{"compound": "AlCuNiZr", "space_group": "F4̄3m, No. 216", "system": "gallium-for-aluminum substitution (Ga_Al), substitution level 1/8", "method": "GGA-PBEsol", "substitutional energy [eV]": 0.16}
{"compound": "cubic V₂ZrO₇", "space_group": "Pa3̄, No. 205", "system": "indium-for-zirconium substitution (In_Zr), substitution level 1/4", "method": "r2SCAN+D3(BJ)-ATM", "substitutional energy [eV]": 8.27}
{"compound": "ordered CdS₀.₆Te₀.₄", "space_group": "R3m, No. 160", "system": "chlorine-for-sulfur substitution (Cl_S) (site 2 of 3), substitution level 1/12", "method": "vdW-DF3-opt1", "remark": "doubtful: it includes the strain energy of another functional's geometry", "substitutional energy [eV]": 0.21}
{"compound": "Ba2Ga3Al4Ge", "space_group": "P-4m2", "system": "Cu substituting for Ge, 1 in 4", "method": "PET-OMat-S (machine-learned potential)", "substitutional energy [eV]": 0.12}
{"compound": "L12 InAg₃", "system": "titanium-for-indium substitution (Ti_In), substitution level 1/8", "method": "r2SCAN+rVV10+SOC", "substitutional energy [eV]": 0.74}
{"compound": "VPt9Pd2", "space_group": "P4/mmm", "system": "Cr substituting for V, 1 in 4", "method": "GGA-PBEsol", "remark": "doubtful", "substitutional energy [eV]": 1.02}
{"compound": "NiCeB₄", "space_group": "I4/mmm, No. 139", "system": "barium-for-cerium substitution (Ba_Ce) (21-fold site), substitution level 1/4", "method": "r²SCAN", "substitutional energy [eV]": 3.01}
{"compound": "KH", "space_group": "Fm-3m", "system": "Rb substituting for K, 1 in 16", "method": "GGA-PBEsol", "substitutional energy [eV]": 0.10}
{"compound": "Zn₂AgAu₂Ca", "space_group": "P3̄m1, No. 164", "system": "gallium-for-zinc substitution (Ga_Zn), substitution level 1/12", "method": "HSE", "substitutional energy [eV]": -0.24}
{"compound": "ordered Ba₀.₅Sr₀.₅AgSb", "space_group": "P3̄m1, No. 164", "system": "tin-for-antimony substitution (Sn_Sb), substitution level 1/8", "method": "PET-MAD-S 1.6 (machine-learned potential)", "substitutional energy [eV]": 1.07}
{"compound": "monoclinic Gd₂O₃", "system": "calcium-for-gadolinium substitution (Ca_Gd) (site 2 of 3), substitution level 1/12", "method": "GGA-PBEsol", "substitutional energy [eV]": 3.20}
{"compound": "ordered CuBS₁.₅Se₀.₅", "space_group": "C2, No. 5", "system": "palladium-for-copper substitution (Pd_Cu), substitution level 1/8", "method": "MACE-MPA-0+D3(BJ) (machine-learned potential)", "substitutional energy [eV]": 0.49}